At the DFT-PBEsol level, polar orthorhombic ZrO2 (space group Pca2_1) with 3.12% of the cations replaced by La and 1.56% of the anions replaced by H (fully relaxed Zr31LaO63H supercell, one special quasi-random structure) (remark: not checked against measurements) shows a lattice constant a of 5.267 angstrom, a cell length b of 5.067 angstrom and a lattice parameter c of 5.089 angstrom.
According to RPBE, NbAl3 (I4/mmm) (D022 structure, under a constant hydrostatic tension of 2 GPa) has an a of 3.896 angstrom and a c of 8.732 angstrom.
According to DFT (LDA), CaO:Be (rock salt, 2 Be_Ca in 16 f.u.) (single SQS, zero stress, space group P-1, pseudocubic axes a ≤ b ≤ c) (remark: not checked against measurements) has an a of 4.670 angstrom, a unit-cell dimension b of 4.676 angstrom, a c of 4.689 angstrom, a V/Z of 25.58 Å^3 and a largest cell-angle deviation Δθ_max from 90° of 1.9 °.
According to DFT-r2SCAN, zinc blende AlN with Ca on 2.08% of the cation sites and O on 2.08% of the anion sites (stress-free, one quasi-random Al47CaN47O cell) (remark: not checked against measurements) has a lattice constant a of 4.386 angstrom.
Experimentally, RuO2 (P42/mnm) has a = 4.49, c = 3.106 Å. According to RPBE, RuO2 (P42/mnm) (rutile-type) has an a of 4.561 angstrom and a c of 3.134 angstrom.
According to DFT-PBEsol, calcium and titanium co-doped zinc blende Al0.75Sc0.25N, 8.33 at.% Ca and 8.33 at.% Ti on the cation sublattice (fully relaxed Al28Sc12Ti4Ca4N48 supercell, one special quasi-random structure) (remark: not checked against measurements) has a lattice constant a of 4.578 angstrom.
According to DFT-r2SCAN, AlN:Y (8.33 cat%), layered hexagonal structure with the layers fixed flat (on a wurtzite-phase (0001) template at -3% epitaxial strain, single quasirandom Al44Y4N48 supercell) (remark: not checked against measurements) has a lattice constant a of 3.075 angstrom and a lattice parameter c of 5.648 angstrom.
According to DFT-r2SCAN, zinc blende AlN with Sr on 16.7% of the cation sites and Si on 16.7% of the cation sites (stress-free, one quasi-random Al32Sr8Si8N48 cell) (remark: not checked against measurements) has a lattice constant a of 4.524 angstrom.